Computed values

Q: What does r2SCAN give for LiYMgCl6 (P-31c)?
A: The average Li Bader charge is 0.93 e, the average Y Bader charge is 2.19 e, the average Mg Bader charge is 1.74 e and the average Cl Bader charge is -0.81 e.

Task: estimate the r2SCAN result for Ta2WRh (P4/mmm).
Answer: mean atomic volume 16.4 Å³/atom

Task: estimate the r2SCAN result for Ca3UP4 (P2/c).
Answer: mean atomic volume 23.9 Å³/atom

Task: estimate the r2SCAN+U result for CsCaCrF6 (Imma).
Answer: electron mass parallel to the a-axis 0.57 mₑ, electron effective mass along the c axis 24 mₑ and m_e*[010] 43 mₑ

Q: What does r2SCAN give for CeBi2Cu2O4S2 (I4/mmm)?
A: The partial DOS of S 3p states at E_F per eV and S atom is 0.63.

Q: What does HSE06 give for Eu(BH4)2 (Pbcn)?
A: The calculated minimum vertical gap between the valence and conduction bands is 3.72 eV.

Task: estimate the r2SCAN result for SrCoPdAl5 (Imm2).
Answer: zz component of the Sr electric-field-gradient tensor in its principal axis system 6.42 ×10²¹ V/m², Sr-site field-gradient asymmetry parameter 0.16, magnitude of the Sr quadrupole coupling constant 47.3 MHz, highest pure quadrupole resonance frequency of strontium 7.87 MHz, zz component of the Co electric-field-gradient tensor in its principal axis system -1.12 ×10²¹ V/m² and Co-site field-gradient asymmetry parameter 0.74

Q: What does r2SCAN give for CeNpN3 (Pnma)?
A: The N(E_F) is 0.46 per eV per atom.

Task: estimate the r2SCAN result for ScFeBC (P4/nmm).
Answer: average interband dielectric loss factor ε″ over the 800–2500 nm band 25

Q: What does r2SCAN give for face-centered cubic iridium?
A: The real permittivity ε′ at 633 nm is -21 and the imaginary part of the dielectric function at 633 nm is 36.

Q: What does r2SCAN give for Hf2Rh5AlB2 (P4/mbm)?
A: The Hf 5d orbital occupancy per atom is 2.8, the centroid of the occupied Hf 5d PDOS (E_F = 0) is -3.78 eV, the Rh 4d orbital occupancy per atom is 8.2, the centroid of the occupied Rh 4d PDOS (E_F = 0) is -3.81 eV, the Al 3p orbital occupancy per atom is 2.2 and the centroid of the occupied Al 3p PDOS (E_F = 0) is -4.00 eV.

Q: What does r2SCAN+rVV10 give for Sn4AsSe7 (Cm)?
A: The first-neighbor distance r(As–Se) is 2.43 Å and the first-neighbor distance r(Sn–Se) is 2.65 Å.

Task: estimate the r2SCAN result for SrGa2SiO6 (C2/c).
Answer: mean Sr Bader volume 16.6 Å³, mean Ga Bader volume 9.5 Å³, mean Si Bader volume 2.7 Å³ and mean O Bader volume 16.2 Å³

Task: estimate the r2SCAN+rVV10 result for C14H16N2 (P21/c).
Answer: mean C Bader volume 10.4 Å³, mean H Bader volume 6.1 Å³ and mean N Bader volume 13.4 Å³

Q: What does r2SCAN give for ThCr2Si2-type NdCo2Si2?
A: The first-neighbor distance r(Co–Si) is 2.27 Å and the first-neighbor distance r(Nd–Si) is 3.08 Å.

Q: What does r2SCAN+rVV10 give for Ca2CeThP4 (P2/m)?
A: The mean Ca Bader volume is 14.0 Å³, the mean Ce Bader volume is 19.7 Å³, the mean Th Bader volume is 21.9 Å³ and the mean P Bader volume is 32.5 Å³.